- (10$\bar{1}$1)-oriented Chevrel LiMo$_6$S$_8$ surface: DFT (r2SCAN) E$_{vac}$ − E$_F$ 5.3 eV